Ir2CdGa [P4/mmm]
functional: optB86b-vdW
density of states within about 0.2 eV of the Fermi energy: 0.341 states/eV per atom
avg. Fermi velocity vF: 7.140 10⁵ m/s

Si3C [Imm2], -1.5% biaxial strain in the (001) plane
functional: WC
density of states within about 0.2 eV of the Fermi energy: 0.167 states/eV per atom

AuNi4Ti [F-43m]
functional: HSE
density of states within about 0.2 eV of the Fermi energy: 0.424 states/eV per atom

Ir3Zn [Cmmm]
functional: GGA-PBEsol
density of states within about 0.2 eV of the Fermi energy: 0.839 states/eV per atom
avg. Fermi velocity vF: 4.642 10⁵ m/s
Voigt–Reuss–Hill shear modulus: 135.0 GPa
Hill-averaged Young's modulus: 353.5 GPa
Drude plasma energy ħω_p averaged over directions: 7.170 eV
orientation-averaged ρλ product: 6.026 10⁻¹⁶ Ω m²

BaCo2Ga2Sn4Sr [Amm2]
functional: rMS-RPBEl
density of states within about 0.2 eV of the Fermi energy: 0.659 states/eV per atom

LaNRu2Si2 [I4/mmm], uniaxial strain ε = +3% along [110]
functional: HSE12s
density of states within about 0.2 eV of the Fermi energy: 0.113 states/eV per atom
strain energy: 9.256 meV per atom
uniaxial stress (+ tensile, − compressive): 6.189 GPa

CdInLaY [F-43m]
functional: SCAN+rVV10
density of states within about 0.2 eV of the Fermi energy: 0.808 states/eV per atom
avg. Fermi velocity vF: 3.257 10⁵ m/s

TaTiW2 [Fm-3m]
functional: PBEsol+SOC
density of states within about 0.2 eV of the Fermi energy: 1.219 states/eV per atom
avg. Fermi velocity vF: 4.945 10⁵ m/s

YbPdAg4 [F-43m]
functional: r²SCAN
remark: doubtful
density of states within about 0.2 eV of the Fermi energy: 1.367 states/eV per atom

BaCoMnP2 [I-4m2]
functional: GGA-PBEsol
density of states within about 0.2 eV of the Fermi energy: 0.537 states/eV per atom
Voigt–Reuss–Hill shear modulus: 61.16 GPa
Hill-averaged Young's modulus: 151.7 GPa
elastic tensor component C11: 202.3 GPa
elastic tensor component C12: 65.54 GPa
elastic tensor component C13: 62.18 GPa

In3Al2P4Sb [R3m], on the lattice of In3Ga2P4Sb
functional: SCAN+rVV10
density of states within about 0.2 eV of the Fermi energy: 0.053 states/eV per atom

AlAu6Zr [P4/mmm]
functional: LDA
density of states within about 0.2 eV of the Fermi energy: 0.605 states/eV per atom